{"compound": "Pd2AuAgSn4", "space_group": "P-3m1, No. 164", "method": "OFR2", "density of states within about 0.2 eV of the Fermi level [states/eV per atom]": 0.372}
{"compound": "BaLaNiPO6", "space_group": "Cm", "method": "PBEsol", "mean distance from the P site to its 6 nearest neighbours [Å]": 1.742}
{"compound": "Au8SiGe3S12", "space_group": "P1", "system": "on the lattice of Ag8SiGe3S12", "method": "PBEsol", "calculated smallest direct gap [eV]": 1.259}
{"compound": "C6H8Br4Hg2N2", "space_group": "P-1", "method": "rVV10", "energy of formation [eV/atom]": -0.3}